Calculated properties

Crystal, Symmetry, Method, Remark, Result
hexagonal HfRuP, "P6̄2m, no. 189", RPBE, not checked against measurements; the phonons aren't converged; the lattice has imaginary phonons at 295 K in one or more functionals, "EPC constant λ 2.09; transport e-ph coupling strength in the a direction, λ_tr,a 2.37; transport electron-phonon coupling strength λ_tr for current along c 2.05; logarithmic average phonon frequency ω_log 8.91 meV"
tetragonal LuNi₂Ge₂, "I4/mmm, no. 139", DFT (r2SCAN), not checked against measurements, "EPC constant λ 0.484; transport e-ph coupling strength in the a direction, λ_tr,a 0.579; transport electron-phonon coupling strength λ_tr for current along c 0.492; logarithmic average phonon frequency ω_log 12.2 meV"
beta-LiAg, "Pm3̄m, no. 221", DFT (r2SCAN), not checked against measurements, EPC constant λ 0.407; transport e-ph coupling strength λ_tr 0.412; logarithmic average phonon frequency ω_log 8.42 meV
LaOs2Si2, I4/mmm, RPBE, not checked against measurements, "EPC constant λ 0.274; transport e-ph coupling strength in the a direction, λ_tr,a 0.290; transport electron-phonon coupling strength λ_tr for current along c 0.306; logarithmic average phonon frequency ω_log 16.3 meV"